Calculated properties

formula & symmetry & case & functional & remark & result \\
\hline
TiW2 & Cmmm & +1.5% biaxial strain in the (001) plane & EAM (force field) & - & strain energy Es 9.569 meV per atom; average of the two in-plane principal stresses (tension taken as positive) 6.072 GPa \\
Ge3Si11 & Imm2, no. 44 & -1.5% uniaxial strain along [100] & PBEsol & - & strain energy Es 2.309 meV per atom; uniaxial normal stress (compression negative) -2.379 GPa \\
hcp Au & P63/mmc & +1.6% biaxial strain in the (11-20) plane & PBE & doubtful & strain energy Es -1.135 meV per atom \\
MgCdZn2O4 & Amm2, no. 38 & +2% uniaxial strain along [100], other dimensions held & PBEsol & - & strain energy Es 3.156 meV per atom; uniaxial normal stress (compression negative) 3.843 GPa \\
ordered Mg0.5Hg0.5S & R3m, no. 160 & -2.4% uniaxial strain along [11-20], other dimensions held & PET-MAD-S 1.6 (machine-learned potential) & - & strain energy Es 3.680 meV per atom; uniaxial normal stress (compression negative) -2.034 GPa \\
HfZrTa3NbC6 & Cm, no. 8 & +2.25% uniaxial strain along [001], other dimensions held & SevenNet-0 (machine-learned potential) & - & strain energy Es 8.437 meV per atom; uniaxial normal stress (compression negative) 10.05 GPa \\
Ag2Cu3AuSn2 & Pm, no. 6 & -1% biaxial strain in the (001) plane & CHGNet 0.3.0 (machine-learned potential) & doubtful: it relaxed to a cell whose proportions differ from the given one's by over 8% & strain energy Es 0.689 meV per atom; average of the two in-plane principal stresses (tension taken as positive) -0.588 GPa \\
Mg2H2O3 & - & sheet, +3% biaxial strain in its plane & PET-OMat-S+D3(BJ) (machine-learned potential) & - & strain energy Es 11.62 meV per atom; avg. in-plane σ2D (tension > 0) 4.840 N/m \\
high tridymite (SiO2) & - & +1.6% uniaxial strain along [0001], other dimensions held & non-SCC DFTB (tight binding) & - & strain energy Es 3.472 meV per atom; uniaxial normal stress (compression negative) 4.270 GPa \\
PtPdSi & F-43m & +1.5% biaxial strain in the (001) plane & PET-MAD-S 1.6 (machine-learned potential) & - & strain energy Es 4.999 meV per atom; average of the two in-plane principal stresses (tension taken as positive) 3.543 GPa \\
ordered Sc0.75In0.25N & Cmmm, no. 65 & +2.4% biaxial strain in the (001) plane, other dimensions held & PET-OMat-S (machine-learned potential) & - & strain energy Es 18.24 meV per atom; average of the two in-plane principal stresses (tension taken as positive) 9.824 GPa \\
K2TaNbO6 & P4/mmm, no. 123 & -2.4% uniaxial strain along [001] & PET-OMat-S (machine-learned potential) & - & strain energy Es 9.350 meV per atom; uniaxial normal stress (compression negative) -9.790 GPa \\
β-TaNO & P21/c, no. 14 & +1.5% uniaxial strain along [100] & PET-MAD-S 1.6 (machine-learned potential) & - & strain energy Es 2.556 meV per atom; uniaxial normal stress (compression negative) 5.135 GPa \\
CoAg2Cu & Pmm2 & -3% biaxial strain in the (001) plane & PET-OMat-S (machine-learned potential) & - & strain energy Es 12.76 meV per atom; average of the two in-plane principal stresses (tension taken as positive) -4.533 GPa \\
Ru2Cu5Al5 & R3 & +1% biaxial strain in the (0001) plane & PET-OMat-S (machine-learned potential) & - & strain energy Es 1.985 meV per atom; average of the two in-plane principal stresses (tension taken as positive) 2.211 GPa \\
RhCuAl2 & P4/mmm, no. 123 & -2% biaxial strain in the (001) plane & PET-OMAD-S (machine-learned potential) & - & strain energy Es 4.182 meV per atom; average of the two in-plane principal stresses (tension taken as positive) -2.624 GPa \\
WMoS2Se2 & Pm, no. 6 & +2% biaxial strain in the (001) plane & PET-OMAD-S+D3(BJ) (machine-learned potential) & - & strain energy Es 11.79 meV per atom; average of the two in-plane principal stresses (tension taken as positive) 5.194 GPa \\
Sr2TiSnO6 & Fm-3m, no. 225 & -2% biaxial strain in the (001) plane & SevenNet-l3i5 (machine-learned potential) & - & strain energy Es 10.62 meV per atom; average of the two in-plane principal stresses (tension taken as positive) -6.789 GPa \\
CdZnCl2Br2 & Cm & +2% biaxial strain in the (100) plane & r²SCAN+D3(BJ) & - & strain energy Es 4.539 meV per atom; average of the two in-plane principal stresses (tension taken as positive) 1.567 GPa \\
TiTaCo6 & P4/mmm, no. 123 & -1.5% uniaxial strain along [100] & SevenNet-0 (machine-learned potential) & - & strain energy Es 0.703 meV per atom; uniaxial normal stress (compression negative) -1.224 GPa \\
ordered Ge2.5Si0.5N4 & I-4, no. 82 & +2% biaxial strain in the (001) plane & PBEsol & - & strain energy Es 7.270 meV per atom; average of the two in-plane principal stresses (tension taken as positive) 5.364 GPa \\
BaCaTi2O6 & Fm-3m, no. 225 & -1.2% biaxial strain in the (001) plane & rigid-ion Morse (force field) & - & strain energy Es 2.843 meV per atom; average of the two in-plane principal stresses (tension taken as positive) -3.183 GPa \\
ordered PbSe0.25S0.75 & Pm-3m, no. 221 & +1.2% biaxial strain in the (001) plane & PET-OMat-S (machine-learned potential) & - & strain energy Es 3.083 meV per atom; average of the two in-plane principal stresses (tension taken as positive) 1.456 GPa \\
MgZn2S2Se & P3m1 & +3% biaxial strain in the (0001) plane, other dimensions held & revPBE & - & strain energy Es 15.95 meV per atom; average of the two in-plane principal stresses (tension taken as positive) 3.540 GPa \\